DFT results

At the PBE level, GaSn (R-3m) shows a density ρ of 6.481 g cm⁻³, a nearest-neighbor distance averaged over all atoms of 3.173 angstrom, a lattice constant a of 3.320 angstrom, a lattice constant c of 15.17 angstrom and a minimum Sn–neighbor distance d_min of 3.173 angstrom.